First-principles data

[r²SCAN] Hf2TiO6 in #60: net magnetization = 0.00 μ_B/atom
[HSEsol] Cs16Cu16PoSe15 in Fmm2: net magnetization = 0.00 μ_B/atom